DFT results

Crystal, Symmetry, Case, Functional, Remark, Formation energy E_f [eV]
Sc2Pd8Te, P4/mmm, "neutral Pd-on-Sc antisite, 33-atom cell, from the pure elements", GGA-PBEsol, -, 3.66
WMo₂VTe₈, P-6m2, "Hᵢ⁰ defect, 36 atoms per supercell, pure elements as reference", r2SCAN meta-GGA, doubtful: it includes the strain energy of another functional's geometry, -0.04
In8Te2Se3S3, -, "neutral Te vacancy (site 2 of 2) in a sheet, 32-atom cell, from the pure elements", PET-OMat-S (machine-learned potential), -, 1.51
Ag₂SnSb, P2₁/m, "Hᵢ⁰ defect, 32 atoms per supercell, pure elements as reference", r2SCAN meta-GGA, -, 0.72
Cr₃As, Pm-3n, "Hᵢ⁰ defect, 32 atoms per supercell, pure elements as reference", SevenNet-l3i5 (machine-learned potential), -, 1.08
K2CdSn, Cmcm, "neutral Sn interstitial, 32-atom cell, from the pure elements", r2SCAN meta-GGA, -, 1.15
Hf2Nb2TiC5, R3m, "neutral Hf vacancy (site 1 of 2), 40-atom cell, from the pure elements", MACE-MPA-0 (machine-learned potential), -, 6.81
YbNiC₂, Amm2, "V_Yb⁰ defect, 32 atoms per supercell, pure elements as reference", GGA-PBEsol, -, 5.20
Sn₂GeSi, P6₃mc, "V_Ge⁰ defect, 32 atoms per supercell, pure elements as reference", DFT-LDA, doubtful: it includes the strain energy of another functional's geometry, 0.44
Pb4S3Se, P2/m, "neutral Se-on-S antisite (site 1 of 3), 32-atom cell, from the pure elements", HSE06 hybrid DFT, doubtful: it includes the strain energy of another functional's geometry, 0.00
Ta₃Mn, Pm-3n, "Mn_Ta⁰ defect, 32-atom cell, Mn-rich growth conditions", r2SCAN-L, doubtful: it includes the strain energy of another functional's geometry, 0.19
SrMg₂YAu₄, R-3m, "V_Mg⁰ defect, 32 atoms per supercell, pure elements as reference", HSE06 hybrid DFT, doubtful: it includes the strain energy of another functional's geometry, 1.36
InGa₆As₇, I-4m2, "V_As⁰ defect (site 2 of 4), 28 atoms per supercell, pure elements as reference", r2SCAN+SOC, doubtful: it includes the strain energy of another functional's geometry, 3.44
Ti₂RhPtCu₂Al₂, P-4m2, "V_Cu⁰ defect (site 2 of 2), 32 atoms per supercell, pure elements as reference", r2SCAN meta-GGA, -, 0.44
Sn₂PtSe₆, P-31m, "Pt_Sn⁰ defect, 27 atoms per supercell, pure elements as reference", r2SCAN+SOC, doubtful: it includes the strain energy of another functional's geometry, -0.04
SrRh4P3, P4/mmm, "neutral Sr vacancy, 32-atom cell, from the pure elements", PET-OMat-S (machine-learned potential), -, 2.66